Crystal & Space group & Case & observed & Method & Remark & Result \\
\hline
Ag2Ni7 & P-31m & neutral Ni vacancy (next to 6 Ag and 6 Ni), 27-atom simulation cell & - & BEEF-vdW & doubtful & total spin magnetic moment of the cell 11.25 Bohr magnetons \\
Ru2B3 & P63/mmc & substitutional Hf impurity at the Ru site, 1 in every 16 substituted & - & AM05 & - & DOS within ~0.4 eV of EF 0.248 states/eV per atom \\
A15 SnV3 & Pm-3n & substitutional Ge impurity at the Sn site, 1 in every 8 substituted & - & DFT-HSE06 & - & DOS within ~0.4 eV of EF 0.847 states/eV per atom \\
cryolite (trisodium hexafluoroaluminate) & - & neutral F vacancy (site 3 of 3), relative to the pure elements, supercell of 40 atoms & - & SevenNet-l3i5 (machine-learned potential) & - & formation enthalpy 5.14 eV \\
Al4CuNiCo2 & Amm2 & neutral Cu vacancy, relative to the pure elements, supercell of 32 atoms & - & DFT-r2SCAN & - & formation enthalpy 0.18 eV \\
FeCoPt4Ni2 & I4/mmm & (100) surface, 9.5 Å film & - & DFT-HSE06 & doubtful: it includes the strain energy of another functional's geometry & specific surface energy 1.91 J m-2 \\
ZnNbTi2 & I4/mmm & (100) face, 7.9 Å thick layer & - & LDA (VWN) & - & calculated bandgap energy 0.00 eV \\
Pd5Ti3 & P4/mmm & substitutional Na impurity at the Ti site (next to 10 Pd and 4 Ti), 1 in every 12 substituted & - & DFT-r2SCAN & - & DOS within ~0.4 eV of EF 0.740 states/eV per atom \\
SnPt2SrAs & P21/m & - & - & rMS-RPBEl & - & volume 21.4 Å3/atom \\
Pd3YBa2Sb4 & C222 & substitutional Sn impurity at the Sb site (site 2 of 3), 1 in every 12 substituted & - & N12 & doubtful: it includes the strain energy of another functional's geometry & energy of substitution 0.07 eV \\
Heusler AlCu2Ti & - & substitutional Sb impurity at the Al site, 1 in every 8 substituted & - & HSEsol & - & DOS within ~0.4 eV of EF 0.335 states/eV per atom \\
GaIn2P2As & Cm & (010) face, 4.1 Å thick layer & - & DFT-PBEsol & - & calculated bandgap energy 1.66 eV \\
Ni2Pd & P-3m1 & - & - & DFT-PBEsol & - & E_f 0.08 eV/atom \\
Zn3Ta & P63/mmc & (0001) face, 6.7 Å thick layer & - & SevenNet-l3i5 (machine-learned potential) & - & specific surface energy 1.30 J m-2 \\
Ba3SrZn8Al2Sn6 & Fmm2 & - & - & PET-MAD-S 1.6 (machine-learned potential) & - & volume 24.3 Å3/atom \\
ScSeCl & Pmmn & sheet, 2 monolayers & - & rVV10 & - & calculated direct band gap 1.374 eV \\
R-niobia & - & (010) face, 3.8 Å thick layer & bulk Nb2O5 (orthorhombic, Pbam): band gap 3.5 eV & DFT-HSE06 & - & calculated direct band gap 4.449 eV \\
Y4CSn2 & I4/mmm & Ga substituting for Sn, 1 in 10 & - & DFT (LDA) & doubtful: it includes the strain energy of another functional's geometry & energy of substitution 1.13 eV \\
Y3CTe & Cmcm & (110) face, 14.6 Å thick layer & - & DFT-HSE06 & - & calculated bandgap energy 0.00 eV \\
Ca2HfThBr12 & Pmm2 & - & - & r2SCAN+D3(BJ) & - & E_f -2.08 eV/atom \\
Sn2Pb3Se2Te3 & R3m & (11-20) face, 8.8 Å thick layer & - & vdW-DF-cx & - & electron affinity (EA) 3.88 eV \\
CrInCs2Cl6 & Fm-3m & - & - & DFT-HSE06 & not the ground state & calculated bandgap energy 2.31 eV \\
MnNi2 & I41/amd & (001) surface, 16.2 Å film & - & DFT-HSE06 & - & net magnetization 1.77 Bohr magnetons per atom \\
Nb2CN & Cmc21 & - & - & DFT-r2SCAN & - & unit cell dimension a 5.723 Å; b-axis lattice constant 6.003 Å; unit-cell edge length c 5.206 Å; density ρ 7.866 g/cm3; mean nearest-neighbour (NN) spacing 2.238 Å; smallest interatomic separation 2.236 Å \\
palmierite-type strontium orthovanadate & - & substitutional Ti impurity at the vanadium site, 1 in every 4 substituted & - & DFT-PBEsol & - & total spin magnetic moment of the cell 1 Bohr magnetons; highest spin magnetic moment among all atomic sites 0.208 Bohr magnetons \\
InAuHf & I4/mmm & neutral In-on-Hf antisite, relative to the pure elements, supercell of 30 atoms & - & DFT-PBEsol & - & formation enthalpy 0.91 eV \\
SnCdO2 & P1 & neutral Sn vacancy (site 1 of 3), 24-atom simulation cell & - & GAM & doubtful & total spin magnetic moment of the cell 0.138 Bohr magnetons; highest spin magnetic moment among all atomic sites 0.025 Bohr magnetons \\
Fe9Pt2Ni & P4/mmm & neutral Ni vacancy, 48-atom cell & - & TM & - & DOS within ~0.4 eV of EF 0.994 states/eV per atom; spin polarization near the Fermi level -50.02 %; total spin magnetic moment of the cell 101.8 Bohr magnetons; highest spin magnetic moment among all atomic sites 2.749 Bohr magnetons \\
CdAl2Te4 & P-42m & Ge substituting for Al, 1 in 8 & - & DFT-HSE06 & - & energy of substitution 1.96 eV \\
Bi4InBa & F-43m & - & - & DFT-r2SCAN & - & DOS within ~0.4 eV of EF 0.440 states/eV per atom \\
Ag5Ni6Ir & Immm & - & - & DFT-r2SCAN & - & DOS within ~0.4 eV of EF 0.918 states/eV per atom; spin polarization near the Fermi level -56.93 %; highest spin magnetic moment among all atomic sites 0.902 Bohr magnetons \\
W2GeSi3 & Immm & (010) face, 11.9 Å thick layer & - & SevenNet-l3i5 (machine-learned potential) & - & specific surface energy 1.48 J m-2 \\